Calculated properties

Li2NbH6 (space group P-62m), (10-10) surface by DFT (r2SCAN) => surface energy 0.42 J/m²
CdIn$_{2}$GeN$_{4}$ (space group I-42m), (103) face by DFT (r2SCAN) => surface energy 1.56 J/m²
Ca$_{2}$MnO$_{4}$ (calcium manganese oxide) (space group I4/mmm), (110) face by DFT (r2SCAN) => surface energy 1.20 J/m²
FeCo$_{3}$Ge (iron cobalt germanide) (space group Cmcm), (100) face by DFT (r2SCAN) => surface energy 2.02 J/m²
spinel HgAl$_{2}$S$_{4}$, (110) face by DFT (r2SCAN) => surface energy 0.55 J/m²
Sc4Pt7Ge6 (space group Im-3m), (321) surface by DFT (r2SCAN) => surface energy 1.33 J/m²
Sm$_{3}$Co$_{2}$Ge$_{3}$ (samarium cobalt germanide) (space group Cmcm), (170) face, no spin by DFT-PBEsol => surface energy 1.19 J/m²
RbNa$_{2}$P (rubidium sodium phosphide) (space group Pmmn), (011) face by r2SCAN+rVV10 => surface energy 0.30 J/m²
LaHf$_{3}$N$_{4}$ (lanthanum hafnium nitride) (space group P6$_{3}$/mmc), (10-10) face by DFT (r2SCAN) => surface energy 1.85 J/m²
Fe-Ir compound Fe$_{3}$Ir$_{4}$ (space group C2/m), (111) face by DFT (r2SCAN) => surface energy 2.67 J/m²
Au2Bi (space group Fd-3m), (111) surface by DFT (r2SCAN) => surface energy 0.64 J/m²
Fe3Pt4Al (space group P4/mmm), (111) surface by DFT (r2SCAN) => surface energy 2.02 J/m²
pyrochlore Ca$_{2}$Ru$_{2}$O$_{7}$, (110) face by DFT (r2SCAN) => surface energy 1.32 J/m²
Sr3AsN (space group Pm-3m), (211) surface by DFT (r2SCAN) => surface energy 0.78 J/m²
K$_{6}$MnS$_{4}$ (potassium manganese sulfide) (space group P6$_{3}$mc), (21-30) face by DFT (r2SCAN) => surface energy 0.32 J/m²
CaAg$_{2}$O$_{4}$ (calcium silver oxide) (space group I4$_{1}$/a), (001) face by DFT (r2SCAN) => surface energy 1.40 J/m²
Zr-Ir compound Zr$_{3}$Ir (space group I-42m), (110) face by DFT (r2SCAN) => surface energy 1.72 J/m²
Ca$_{2}$AlVO$_{5}$ (calcium aluminum vanadium oxide) (space group Ima2), (301) face by DFT (r2SCAN) => surface energy 1.52 J/m²
V$_{3}$Ru$_{4}$Si (vanadium ruthenium silicide) (space group R-3m), (12-38) face by DFT (r2SCAN) => surface energy 2.66 J/m²
Sc$_{4}$C$_{3}$ (scandium carbide) (space group I-43d), (211) face by r2SCAN+rVV10 (remark: may be polar) => surface energy 2.17 J/m²
SrMoO$_{3}$ (strontium molybdenum oxide) (space group Imma), (101) face by DFT (r2SCAN) => surface energy 1.30 J/m²
Mg$_{3}$Te$_{2}$S (space group P3m1), (10-10) face by r2SCAN+rVV10 => surface energy 0.59 J/m²
Nb$_{3}$Te$_{4}$ (niobium telluride) (space group P6$_{3}$/m), (11-20) face by DFT (r2SCAN) => surface energy 0.61 J/m²
BaCdS$_{2}$ (barium cadmium sulfide) (space group Pnma), (101) face by r2SCAN+rVV10 => surface energy 0.62 J/m²